Q: What does PBE give for neutral antisite As on the Sb sublattice in CuPt-ordered In2AsSb (28-atom supercell, elemental reference states) (remark: doubtful: it includes the strain energy of another functional's geometry)?
A: The E_f is -0.54 eV.

Task: estimate the PBEsol+D3(BJ) result for a neutral As vacancy (site 4 of 6) in Ga5AlAs6 in Pm (24-atom cell, from the pure elements) (remark: doubtful: it includes the strain energy of another functional's geometry).
Answer: E_f 3.21 eV

Task: estimate the PBE result for neutral antisite Al on the Ga sublattice (site 1 of 2) in InGaAlN3 in P3m1 (36-atom supercell, elemental reference states) (remark: doubtful: it includes the strain energy of another functional's geometry).
Answer: E_f -1.87 eV

Task: estimate the PET-OMat-S (machine-learned potential) result for a neutral Ga self-interstitial in β-Ga2Se3 in Cc (30-atom host supercell, Se-rich regime).
Answer: E_f 2.76 eV

Q: What does SevenNet-l3i5 (machine-learned potential) give for a neutral O monovacancy (next to 2 Mg and 2 Zn) in MgZnO2 in C2 (36-atom supercell, elemental reference states)?
A: The E_f is 5.04 eV.

Q: What does MACE-MPA-0 (machine-learned potential) give for a neutral N monovacancy in TaNbN2 in P-6m2 (36-atom supercell, elemental reference states)?
A: The E_f is 3.39 eV.

Q: What does SevenNet-0 (machine-learned potential) give for a neutral H vacancy (site 2 of 2) in CsSrGa4H4 in P2/m (40-atom cell, from the pure elements)?
A: The E_f is 0.47 eV.

Q: What does PBEsol give for a neutral H interstitial in K2TaNbO6 in P4/mmm (30-atom cell, from the pure elements) (remark: doubtful: it includes the strain energy of another functional's geometry)?
A: The E_f is 0.31 eV.

Task: estimate the PET-OMat-S (machine-learned potential) result for a neutral Hf interstitial in HfAsI in P3m1 (under -1% of biaxial strain in the (0001) plane (on the ordered crystal's own axes), 27-atom cell, from the pure elements) (remark: doubtful: it includes the strain energy of another functional's geometry).
Answer: E_f 0.56 eV

Q: What does TPSS give for a neutral O vacancy (3-fold site) in HfZr2TiO8 in I-4 (24-atom cell, from the pure elements) (remark: doubtful: it includes the strain energy of another functional's geometry)?
A: The E_f is 5.75 eV.

Q: What does LDA give for a neutral Zn monovacancy in ZnSnO3 in R32 (40-atom supercell, elemental reference states) (remark: doubtful: it includes the strain energy of another functional's geometry)?
A: The E_f is 6.05 eV.

Q: What does LDA give for neutral antisite Cu on the P sublattice in CaCuP in P63/mmc (24-atom supercell, elemental reference states)?
A: The E_f is 3.25 eV.